Relaxed structures from a DFT study of Sn on Ga's site near the interface of amorphous HfO2 on amorphous InGa3Zn2O8

They can include metastable forms and reference structures, such as a clean host or a free molecule. Learned potentials proposed many of the starting structures, and made any amorphous part.

A periodic cell (Ga59Hf80In20O320SnZn40, charge -1), relaxed in HSE06:
520
Lattice="11 11 0 -11 11 0 0 0 25.96" pbc="T T T"
O -4.824 8.328 0.009
O 8.308 12.495 0.004
Ga 0.874 4.949 0.161
Sn 1.823 9.379 0.249
Ga 0.848 15.742 0.159
O 0.679 1.398 0.413
O 0.482 12.248 0.474
Ga -9.235 9.339 0.553
O 4.541 5.764 0.686
O -6.823 10.97 0.675
O 4.75 11.008 0.67
O 4.471 16.707 0.715
O -0.71 5.921 0.908
O -7.616 8.422 0.881
Zn -6.275 12.888 0.949
O -0.741 16.789 0.914
O 0.441 19.079 0.856
O 3.741 8.504 0.966
Zn 4.862 12.921 1.048
In -1.272 13.352 1.085
In -1.193 2.517 1.157
O -0.155 8.347 1.219
O 7.812 9.956 1.233
O -3.433 9.951 1.288
O 1.82 5.608 1.632
O 1.792 16.478 1.633
O -3.868 5.788 1.716
Zn 7.133 7.893 1.744
Zn -3.778 11.849 1.691
Zn 7.375 11.831 1.688
O -3.782 16.78 1.663
Zn -4.127 7.882 1.801
In -1.175 20.791 1.842
O -9.969 10.368 1.944
In -1.481 9.706 2.038
O 1.435 10.396 1.994
Ga -6.577 9.76 2.099
Ga 4.719 9.787 2.094
Ga 1.447 12.264 2.14
O -4.812 13.585 2.142
Zn -5.287 15.546 2.054
Zn 5.635 15.581 2.061
Ga -9.587 12.299 2.162
O 3.213 13.003 2.195
O -7.85 13.052 2.193
O 6.237 13.69 2.192
Ga 0.471 17.729 2.24
Ga 0.49 6.864 2.274
O 0.61 3.061 2.424
In 3.558 6.783 2.384
O 0.643 13.999 2.41
In 3.405 17.735 2.403
O -1.961 18.761 2.368
O -1.724 11.803 2.499
O 9.388 11.874 2.494
Ga -2.105 16.534 2.531
O -2.022 3.804 2.622
Ga -2.159 5.704 2.605
O -2.345 7.715 2.559
O -2.089 14.648 2.551
Zn 2.582 3.887 2.684
Zn 2.615 14.813 2.711
O 5.386 8.036 2.886
O -5.887 8.052 2.882
O 1.851 7.891 2.997
O -5.288 11.027 3.005
O 5.969 11.093 3.018
O 1.678 18.808 3.142
O 4.227 4.916 3.335
O 4.182 15.93 3.387
O -0.409 5.884 3.547
O -7.71 10.154 3.495
O -0.418 16.733 3.531
O 3.657 10.126 3.602
Zn -3.456 13.812 3.628
Zn 7.561 13.972 3.614
Ga -9.533 9.617 3.74
Ga 1.846 9.663 3.67
Zn -6.979 12.014 3.701
Zn 4.191 12.039 3.709
Ga 0.11 4.134 3.882
Ga 0.163 15.02 3.892
O -0.684 20.623 3.992
O -1.034 9.641 4.135
O 1.174 11.697 4.104
O -9.832 11.758 4.086
O -2.819 17.013 4.283
O -2.774 5.932 4.449
O 1.868 4.342 4.549
Ga -4.327 10.647 4.503
Ga 6.82 10.638 4.544
In -0.938 11.75 4.519
In 10.098 11.807 4.51
In -1.952 18.923 4.494
O 1.881 15.251 4.598
Ga -5.71 7.84 4.748
In -2.179 7.934 4.653
Ga 5.479 7.875 4.731
O -4.095 8.876 4.807
O 7.137 8.878 4.804
O 3.503 6.916 4.873
O 3.429 17.901 4.934
O -0.737 2.982 5.048
O 8.083 11.934 5.031
O -3.03 11.963 4.953
O -0.756 13.921 5.044
Ga 3.455 5.073 5.131
O -4.41 14.555 5.083
O 6.608 14.507 5.154
Ga 3.435 16.047 5.181
O -7.336 12.972 5.276
O 3.696 12.962 5.27
O 1.614 9.237 5.492
Ga -3.842 5.144 5.644
Ga -3.786 16.172 5.552
O 1.575 20.283 5.603
O -5.147 6.413 5.74
O 5.912 6.427 5.739
O -5.179 11.257 6.016
O 5.877 11.251 6.005
In -9.105 12.255 6.024
In 1.908 12.261 5.997
Ga 2.778 8.013 6.132
Zn -5.942 13.901 6.166
Zn 5.051 13.879 6.211
Ga 2.702 19.014 6.182
O -6.499 8.678 6.407
O 4.584 8.679 6.369
O -1.313 7.893 6.529
O -1.267 18.863 6.452
O -0.193 0.327 6.581
Zn -0.018 9.322 6.552
O -0.201 11.313 6.568
Zn -0.029 20.322 6.686
Ga -0.561 3.397 6.813
O 4.062 4.535 6.817
Ga -3.569 12.1 6.777
Ga 7.457 12.117 6.805
Ga -0.56 14.362 6.811
O 4.056 15.514 6.856
Ga -6.289 10.37 7.141
Ga 4.738 10.373 7.113
O 1.047 2.647 7.324
O -0.487 5.135 7.328
O 1.058 13.628 7.315
O -0.47 16.105 7.317
O -3.055 16.167 7.274
O -3.097 5.181 7.355
Zn -5.37 7.239 7.43
Zn 5.666 7.231 7.426
O -7.999 11.011 7.398
O 3.007 10.977 7.358
O -1.912 2.326 7.602
O -4.687 13.33 7.587
O -1.916 13.295 7.588
O 6.312 13.318 7.617
Ga -1.879 17.587 7.624
Ga -1.887 6.583 7.665
O 2.044 7.427 7.705
O -2.723 10.747 7.796
O 8.299 10.764 7.834
O 2.004 18.402 7.752
O 7.409 7.633 8.249
Ga -1.092 11.589 8.209
Ga 9.915 11.641 8.214
Zn 0.92 5.899 8.274
O -3.633 7.634 8.26
Zn 0.914 16.852 8.304
O 0.382 9.799 8.643
O -5.249 10.38 8.641
O 5.761 10.381 8.627
In -3.317 3.593 8.72
Ga 4.217 4.67 8.747
In -3.303 14.594 8.686
O 0.39 20.794 8.674
Ga 4.203 15.655 8.79
O -6.472 6.64 8.906
O 4.543 6.651 8.895
Ga -3.567 9.404 8.868
Ga 7.442 9.403 8.867
Ga -8.821 10.331 8.901
Ga 2.174 10.325 8.874
Zn 1.784 2.655 9.021
Zn 1.766 13.635 9.027
O -0.807 6.882 9.243
Zn 5.472 12.519 9.208
Zn -5.536 12.559 9.197
O -7.229 13.886 9.152
O 3.761 13.861 9.169
O -0.809 17.874 9.222
Ga 2.848 7.389 9.444
Ga 2.839 18.374 9.469
O 2.364 5.467 9.592
O -7.565 9.168 9.58
O 3.442 9.178 9.572
O -4.982 15.632 9.555
O 5.997 15.621 9.605
O 2.363 16.443 9.622
Ga -0.282 8.684 10
O -9.052 11.772 9.972
O 1.944 11.76 9.96
O -1.103 11.97 10.037
O 9.913 11.99 10.045
Ga -0.282 19.667 10.015
O -2.059 9.306 10.128
O 8.95 9.303 10.138
O 7.181 13.038 10.114
O -3.823 13.051 10.112
In -4.68 6.637 10.191
In 6.324 6.63 10.193
O -2.125 4.148 10.471
O -4.574 8.832 10.502
O 6.425 8.82 10.488
O -2.134 15.146 10.457
O 1.337 7.834 10.598
Ga -6.14 9.894 10.646
O 1.328 18.812 10.617
Ga -1.446 5.862 10.708
Ga 4.857 9.876 10.662
Ga -1.448 16.852 10.692
O 1.145 3.143 10.766
O -6.184 11.716 10.779
O 4.828 11.695 10.797
O 1.113 14.128 10.768
Ga -2.687 11.936 11.03
Ga 8.322 11.925 11.021
Zn -10.511 11.427 11.137
Zn 0.483 11.434 11.138
O -2.863 6.844 11.188
In -7.701 13.002 11.21
In 3.303 12.979 11.204
O -2.857 17.84 11.183
Ga 1.855 4.813 11.391
Ga 1.833 15.782 11.416
Zn -3.754 14.474 11.578
Zn 7.254 14.464 11.574
O 3.539 4.019 11.701
O -0.012 5.311 11.691
Ga -3.044 8.804 11.688
Ga 7.954 8.792 11.681
O 3.518 14.994 11.722
O -0.028 16.312 11.706
O -5.932 6.668 11.857
O 5.094 6.662 11.873
O 0.08 9.593 11.859
O 0.091 20.59 11.862
In -0.703 3.141 12.03
In -0.716 14.139 12.059
O -3.27 10.681 12.234
O 7.704 10.673 12.206
O -6.493 9.371 12.357
O 4.519 9.358 12.377
Ga 4.734 5.05 12.538
Ga 1.128 8.034 12.487
O -2.638 13.101 12.523
O 8.374 13.089 12.508
Ga 4.717 16.053 12.518
Ga 1.131 19.024 12.5
O -0.011 1.284 12.811
O 2.114 6.318 12.813
O -0.021 12.279 12.822
O 2.105 17.307 12.835
O 2.789 11.915 12.903
O -8.186 11.952 12.927
O -4.758 15.129 12.995
O 6.224 15.123 12.958
Zn -5.319 8.061 13.16
Zn 5.7 8.056 13.181
O 1.279 3.704 13.345
O -0.413 7.387 13.389
O -3.412 8.236 13.372
O 7.604 8.239 13.37
O 1.261 14.698 13.351
O -0.405 18.393 13.417
Zn -0.623 10.41 13.479
Zn 10.388 10.413 13.466
Zn -7.544 10.217 13.607
Zn 3.448 10.208 13.616
O -1.285 4.199 13.802
O -1.296 15.198 13.832
Hf 0.269 5.512 13.865
Hf 0.257 16.508 13.889
O 2.109 8.611 14.048
Hf 1.551 1.923 14.106
Hf -3.559 11.807 14.118
Hf 7.426 11.79 14.074
Hf 1.567 12.91 14.107
O 2.103 19.612 14.051
O 4.307 5.24 14.38
O 4.316 16.244 14.37
Zn -2.097 7.406 14.509
Zn -2.064 18.467 14.533
Hf 3.191 6.93 14.698
O 8.938 10.675 14.726
O -5.256 13.043 14.728
O 5.752 13.012 14.687
Hf 3.18 17.915 14.704
O -2.063 10.675 14.771
O -6.088 7.945 14.941
O 4.94 7.926 14.966
Hf 5.764 15.009 15.014
O -10.459 10.821 15.059
O 0.55 10.786 15.057
Hf -5.249 15.029 15.064
O -4.887 10.627 15.249
O 6.146 10.597 15.255
O 8.472 13.125 15.321
O 1.682 5.68 15.359
O -2.499 13.125 15.379
O 1.667 16.669 15.381
O -7.705 10.579 15.501
O 3.311 10.577 15.52
O -7.987 13.436 15.498
O 3.064 13.43 15.451
O -3.637 5.041 15.553
O -0.905 5.937 15.603
O -3.658 16.053 15.638
O -0.909 16.94 15.637
O 0.371 2.227 15.75
Hf -1.836 4.065 15.802
O 0.436 13.168 15.777
Hf -1.845 15.084 15.839
O -3.065 7.834 16.146
Hf -9.425 9.456 16.136
Hf 9.936 11.853 16.099
Hf -6.422 11.994 16.092
Hf 4.639 11.969 16.097
Hf 1.594 9.462 16.161
Hf -1.029 11.837 16.151
O -3.011 18.901 16.155
Hf 6.192 8.844 16.415
Hf -4.838 8.857 16.394
O 2.739 7.684 16.588
O 2.709 18.687 16.583
O 0.015 8.1 16.674
O 0 19.118 16.715
O -5.606 14.962 17.048
O 5.445 14.967 16.993
Hf 1.815 2.994 17.148
O -0.026 4.146 17.065
Hf 0.703 6.208 17.067
Hf 1.882 14.011 17.113
O -0.028 15.085 17.065
Hf 0.684 17.199 17.1
O -5.518 7.205 17.526
O -0.848 10.353 17.507
O 10.08 10.402 17.512
O 5.522 7.163 17.56
O -5.102 12.227 17.593
O 6.015 12.204 17.576
O -2.534 4.325 17.703
Hf -1.856 8.498 17.686
O -2.536 15.206 17.747
O -1.476 1.893 17.85
Hf -4.119 5.672 17.754
O -3.509 9.709 17.827
O 3.574 12.878 17.822
Hf -4.126 16.565 17.832
Hf -1.856 19.484 17.762
O -6.072 9.716 17.888
O 4.953 9.702 17.878
O 7.49 9.663 17.915
O -8.853 10.113 17.863
O 2.149 10.089 17.915
O -7.547 12.878 17.885
O 2.186 4.823 18.012
O -1.439 12.732 17.961
O 2.201 15.839 17.989
Hf -7.339 8.087 18.422
Hf 3.75 8.05 18.42
O 1.173 12.839 18.542
O 1.005 1.782 18.556
O -2.73 6.892 18.674
Hf 5.342 13.856 18.746
O -2.739 17.797 18.677
Hf -5.777 13.845 18.817
Hf -0.935 3.713 18.903
O -0.218 5.813 18.914
O 1.713 7.509 18.944
Hf -0.889 14.543 18.925
O -0.23 16.697 18.919
O 1.638 18.475 18.956
Hf -4.687 10.923 19.141
Hf 6.448 10.946 19.201
Hf 10.096 11.498 19.22
Hf -1.006 11.248 19.348
Hf -8.377 11.502 19.322
Hf 2.714 11.546 19.267
O 6.102 15.811 19.354
O -0.817 8.541 19.492
O -4.883 15.708 19.463
O 3.839 17.487 19.641
O -0.871 19.36 19.552
O 3.851 6.412 19.665
O -4.15 13.089 19.784
O 6.962 13.132 19.782
Hf 1.788 5.629 19.921
O 4.686 11.945 19.918
Hf 1.787 16.577 19.907
O -6.437 11.951 19.98
O -7.81 9.417 20.072
O 3.317 9.388 20.076
O -10.251 10.76 20.135
O -2.811 10.8 20.07
O 8.414 10.816 20.1
O 0.817 10.804 20.194
O 0.728 3.928 20.331
O -2.109 4.612 20.262
O 4.202 14.474 20.325
O 0.759 14.835 20.339
O -2.094 15.43 20.296
Hf -1.53 6.596 20.446
Hf 1.091 8.79 20.415
Hf -1.525 17.426 20.446
O -1.166 2.148 20.456
O -1.041 12.952 20.456
O -6.856 14.472 20.451
Hf 0.941 19.743 20.5
O -5.02 9.716 20.839
O 6.19 9.747 20.895
O -8.708 12.625 21.136
O 2.462 12.562 21.111
Hf 4.799 16.355 21.099
Hf 4.698 5.35 21.235
O 0.442 6.912 21.233
Hf -3.498 14.292 21.247
O -3.008 7.713 21.294
Hf 7.694 14.276 21.269
O 0.41 17.723 21.256
O -2.896 18.651 21.322
Hf 0.645 13.181 21.515
Hf 0.511 2.342 21.583
O 2.683 16.57 21.699
O 2.624 5.677 21.766
Hf 8.176 9.606 21.768
Hf -3.151 9.66 21.765
O -1.036 9.651 21.789
O -4.289 4.951 21.898
Hf -6.721 9.012 21.871
Hf 4.416 9.121 21.887
Hf 4.311 13.088 21.913
O -0.64 20.416 21.922
O -5.739 7.176 22.006
O 5.256 7.229 22.044
Hf -6.855 13.019 22.013
O -4.399 15.945 21.989
O 2.257 19.378 22.117
O 2.306 8.556 22.154
O -1.818 5.816 22.468
O -6.843 10.942 22.518
O 4.379 11.058 22.488
O -4.851 13.157 22.486
O 6.327 13.221 22.494
O -1.865 16.668 22.524
O -2.347 13.745 22.834
O 4.372 15.068 22.761
O -2.185 2.879 22.926
Hf -3.78 6.677 22.939
O -6.811 14.995 22.907
Hf -3.74 17.682 22.96
Hf 1.621 17.68 23.044
O 0.518 3.556 23.143
Hf 1.638 6.9 23.081
O 0.54 14.326 23.116
O 0.413 0.987 23.261
O 0.448 11.81 23.285
O 7.156 8.743 23.396
O 8.779 10.699 23.445
O -2.655 10.888 23.419
O -3.963 8.703 23.455
Hf -0.694 10.213 23.593
Hf -0.226 21.113 23.736
O 0.172 8.339 23.838
Hf -1.264 15.2 23.771
Hf -1.281 4.491 23.867
O 3.418 13.003 23.868
O -6.828 8.886 24.021
O -7.865 12.705 24.031
O 0.397 19.132 23.966
O 4.278 9.122 24.087
O -5.214 5.923 24.442
O 5.814 5.981 24.447
O 3.141 6.464 24.371
Hf -3.909 13.166 24.361
Hf 7.252 13.283 24.398
O 3.08 17.211 24.367
O 0.342 5.929 24.512
Hf 4.288 11.13 24.53
O 0.3 16.7 24.476
Hf -7.141 10.836 24.554
O 6.36 11.369 24.606
Hf 1.266 2.247 24.691
O -2.53 6.682 24.736
O -5.055 11.329 24.723
Hf 4.111 15.304 24.669
Hf 4.163 4.544 24.797
Hf 1.402 12.954 24.757
O -2.577 17.764 24.75
O -9.175 10.266 24.938
O -2.955 14.929 24.924
O -2.934 4.067 24.967
Hf -3.667 9.904 25.143
Hf 7.621 9.866 25.085
Hf -6.445 7.347 25.311
Hf 4.69 7.543 25.312
O -1.639 9.42 25.298
O 2.415 11.184 25.263
Hf -0.855 7.483 25.402
O -5.585 14.031 25.387
O 5.507 13.987 25.385
Hf -0.781 18.292 25.359
O -1.316 20.395 25.437
O -0.303 3.573 25.536
O 2.342 3.893 25.462
O -0.324 14.392 25.497
O 2.325 14.696 25.515
Zn -3.728 16.47 25.747
Zn -3.8 5.545 25.804
O 6.407 8.345 25.913
O -2.855 12.315 25.892
